Simulation summary

Task: estimate the r2SCAN+U result for monoclinic SrMoO3 (strontium molybdate(IV)) [C2/m, monoclinic].
Answer: average Bader volume per Sr atom 15.9 Å³, average Bader volume per Mo atom 10.2 Å³ and average Bader volume per O atom 12.7 Å³

Task: estimate the r2SCAN result for orthorhombic SnPd8Ge2 [Immm, orthorhombic].
Answer: average Bader volume per Pd atom 16.3 Å³, average Bader volume per Sn atom 15.2 Å³ and average Bader volume per Ge atom 13.2 Å³

Q: What does r2SCAN give for monoclinic Ga3Ag4Mg [C2/m, monoclinic]?
A: The average Bader volume per Mg atom is 6.1 Å³, the average Bader volume per Ag atom is 19.7 Å³ and the average Bader volume per Ga atom is 17.6 Å³.

Task: estimate the r2SCAN result for tetragonal RhFeSrGe2 [I-4m2, tetragonal].
Answer: average Bader volume per Sr atom 17.9 Å³, average Bader volume per Fe atom 14.1 Å³, average Bader volume per Rh atom 20.6 Å³ and average Bader volume per Ge atom 20.8 Å³

Task: estimate the r2SCAN result for rhombohedral Ga6In8Mg [R-3, rhombohedral].
Answer: average Bader volume per Mg atom 9.3 Å³, average Bader volume per In atom 25.6 Å³ and average Bader volume per Ga atom 24.5 Å³

Q: What does r2SCAN give for Ca3Ag4Al4 [I-43m]?
A: The average Bader volume per Ca atom is 16.2 Å³, the average Bader volume per Ag atom is 36.3 Å³ and the average Bader volume per Al atom is 13.7 Å³.

Q: What does r2SCAN give for tetragonal YLi2PO [P4/mmm, tetragonal]?
A: The average Bader volume per Li atom is 3.5 Å³, the average Bader volume per Y atom is 13.9 Å³, the average Bader volume per P atom is 35.8 Å³ and the average Bader volume per O atom is 16.6 Å³.

Q: What does r2SCAN+U give for triclinic IrNiSr2O6 [P1, triclinic]?
A: The average Bader volume per Sr atom is 15.5 Å³, the average Bader volume per Ni atom is 8.3 Å³, the average Bader volume per Ir atom is 10.2 Å³ and the average Bader volume per O atom is 12.0 Å³.

Task: estimate the r2SCAN result for hexagonal Sn3Pt2RhY3 [P-62m, hexagonal].
Answer: average Bader volume per Y atom 15.0 Å³, average Bader volume per Rh atom 21.4 Å³, average Bader volume per Pt atom 28.3 Å³ and average Bader volume per Sn atom 23.1 Å³

Q: What does r2SCAN+rVV10 give for Sr4GeTe5 [I4]?
A: The average Bader volume per Sr atom is 20.5 Å³, the average Bader volume per Ge atom is 23.3 Å³ and the average Bader volume per Te atom is 50.0 Å³.

Q: What does r2SCAN give for monoclinic AlAg3Y [P2_1/m, monoclinic]?
A: The average Bader volume per Y atom is 16.3 Å³, the average Bader volume per Ag atom is 22.9 Å³ and the average Bader volume per Al atom is 12.8 Å³.

Task: estimate the r2SCAN result for Cu2Zn7 [P-31m].
Answer: average Bader volume per Cu atom 13.0 Å³ and average Bader volume per Zn atom 13.3 Å³